| Formula | Space group | System | Functional | Remark | Result | measured |
|---|---|---|---|---|---|---|
| GeSi5 | P3m1 | under biaxial strain of +2.25% in the (0001) plane | PET-OMat-S (machine-learned potential) | - | lowest ω_opt(Γ) (< 0 if imaginary) 88.44 cm⁻¹ | - |
| CsCl-type RbI | Pm-3m | under biaxial strain of -2% in the (001) plane | DFT (PBEsol) | - | lowest ω_opt(Γ) (< 0 if imaginary) 67.84 cm⁻¹ | - |
| rutile ZnF2 | - | - | DFT (PBE) | - | lowest ω_opt(Γ) (< 0 if imaginary) 68.48 cm⁻¹; average high-frequency dielectric constant 2.540; directionally averaged long-wavelength refractive index 1.594; double refraction (n_e − n_o) 0.034 | refractive index 1.497 (rutile, single crystal) |
| Li6CS | P-6m2 | - | DFT (PBE) | - | lowest ω_opt(Γ) (< 0 if imaginary) 88.79 cm⁻¹ | - |
| InBAs2 | P-4m2 | +1.5% biaxial strain in the (001) plane | PET-OMAD-S (machine-learned potential) | - | lowest ω_opt(Γ) (< 0 if imaginary) 82.67 cm⁻¹ | - |
| PbSi2 | I-4m2 | - | MACE-MPA-0 (machine-learned potential) | - | lowest ω_opt(Γ) (< 0 if imaginary) 48.92 cm⁻¹ | - |
| LiLaIn6 | P4/mmm | - | MACE-MPA-0 (machine-learned potential) | - | lowest ω_opt(Γ) (< 0 if imaginary) 48.71 cm⁻¹ | - |
| Ni2RuTiSi8 | Cmmm | - | PET-OMat-S (machine-learned potential) | - | lowest ω_opt(Γ) (< 0 if imaginary) -46.85 cm⁻¹ | - |
| rutile GeO2 | - | under biaxial strain of +1.6% in the (001) plane | DFT (PBE) | - | lowest ω_opt(Γ) (< 0 if imaginary) 157.2 cm⁻¹ | - |
| Ni2CdO4 | Fd-3m | - | MACE-MPA-0 (machine-learned potential) | - | lowest ω_opt(Γ) (< 0 if imaginary) -144.2 cm⁻¹ | - |
| V2WHfO8 | Cmm2 | - | PET-OMat-S (machine-learned potential) | - | lowest ω_opt(Γ) (< 0 if imaginary) 117.1 cm⁻¹ | - |
| W2Ta | Fmmm | under biaxial strain of -2.4% in the (001) plane | EAM (force field) | - | lowest ω_opt(Γ) (< 0 if imaginary) 85.62 cm⁻¹ | - |
| AlB2-type VB2 | P6/mmm | -3% biaxial strain in the (0001) plane, other dimensions held | MACE-MPA-0 (machine-learned potential) | - | lowest ω_opt(Γ) (< 0 if imaginary) 455.8 cm⁻¹ | - |
| ordered Cd0.5Zn0.5Se | R3m | - | PET-OMat-S (machine-learned potential) | - | lowest ω_opt(Γ) (< 0 if imaginary) 43.01 cm⁻¹ | - |
| TiZrHf2O8 | C222 | - | r2SCAN meta-GGA | - | lowest ω_opt(Γ) (< 0 if imaginary) 99.01 cm⁻¹ | - |
| PdMoGe | P-62m | - | MACE-MPA-0 (machine-learned potential) | doubtful: it relaxed to a cell whose proportions differ from the given one's by over 8% | lowest ω_opt(Γ) (< 0 if imaginary) 63.34 cm⁻¹ | - |
| GaB2As3 | Imm2 | under biaxial strain of +1% in the (001) plane | PET-OMat-S (machine-learned potential) | - | lowest ω_opt(Γ) (< 0 if imaginary) 105.1 cm⁻¹ | - |
| ScGaO3 | R32 | - | DFT (PBE) | - | lowest ω_opt(Γ) (< 0 if imaginary) 157.8 cm⁻¹ | - |
| InS | C2/m | in the InSe lattice | PET-OMat-S+D3(BJ) (machine-learned potential) | - | lowest ω_opt(Γ) (< 0 if imaginary) 62.58 cm⁻¹ | - |
| Al2GaInN4 | P-42m | 7.5 GPa | MACE-MPA-0+D3(BJ) (machine-learned potential) | - | lowest ω_opt(Γ) (< 0 if imaginary) 144.4 cm⁻¹ | - |
| NbTiO4 | P21 | - | SevenNet-0 (machine-learned potential) | - | lowest ω_opt(Γ) (< 0 if imaginary) 107.0 cm⁻¹ | - |
| InLiTe2 | P3m1 | - | DFT (PBE) | - | lowest ω_opt(Γ) (< 0 if imaginary) 28.52 cm⁻¹ | - |
| CaGa2 | P63/mmc | -1% biaxial strain in the (0001) plane | DFT (PBEsol) | - | lowest ω_opt(Γ) (< 0 if imaginary) 107.9 cm⁻¹ | - |
| As2Te3 | - | sheet, under an in-plane biaxial strain of +1.6% | PBE+D3 | - | lowest ω_opt(Γ) (< 0 if imaginary) 37.35 cm⁻¹ | - |